* stannite CuZn2InS4 (space group I-42m): HSE06 calculated band gap 2.1 eV
* Mg2HfIn3 (space group Cmmm): r²SCAN bulk modulus 70 GPa
* Ge1 O1 (space group #19): HSE06 calculated direct band gap 1.70 eV
* Sr2AuBi (space group Fm-3m): r2SCAN+rVV10 average sound velocity v_m 1.90 km s⁻¹, maximum sound velocity over all directions 3.32 km s⁻¹, minimum sound velocity over all directions 1.52 km s⁻¹, longitudinal acoustic impedance of the polycrystalline aggregate 23.6 MRayl, κ_min (Cahill, 300 K) 0.36 W/mK
* Ce3 Ge1 In4 (space group #140): r2SCAN+rVV10 ρ 7.35 g cm⁻³, energy relative to competing phases 4 meV/atom, cohesive energy E_c 4.10 eV/atom, N(E_F) 0.92 per eV per atom
* Zn2Sn2Sb3P (space group C2), interstitial O: r2SCAN+rVV10 E_b of one added O atom 1.81 eV, relaxation volume of one O interstitial 17.1 Å³, change in total magnetization of the cell upon insertion of one O atom 0.00 Bohr magnetons
* Ca1 In5 O8 (space group #212): r²SCAN rigidity modulus 45 GPa, Young's modulus 123 GPa
* Al1 Sr1 Zn1 (101) (space group #62), slab: large: RPBE H adsorption energy (RPBE) -0.30 eV, N adsorption energy (RPBE) -0.84 eV, RPBE adsorption energy of H relative to that of N 0.53 eV